Simulation summary

Q: What does r²SCAN+D3(BJ) give for C9H4Cl3IO (P-1) (at 1.5 GPa)?
A: The direction-averaged hole mass m_h (harmonic mean) is 2.259 m₀.

Task: estimate the r2SCAN meta-GGA result for VTiHf2O8 (Pmmm).
Answer: D_calc 7.150 g/cm³, average nearest-neighbor distance 1.973 Å, unit cell dimension a 6.147 Å, lattice parameter b 6.633 Å and cell parameter along the c axis 6.650 Å

Task: estimate the GAM result for NiFePd2Co6 (Amm2) (remark: doubtful: it includes the strain energy of another functional's geometry).
Answer: formation energy 0.08 eV per atom

Q: What does DFT (PBEsol) give for ZnMg3Ge8O20 (Pm)?
A: The direction-averaged hole mass m_h (harmonic mean) is 2.094 m₀ and the 50th-percentile optical transition energy is 9.782 eV.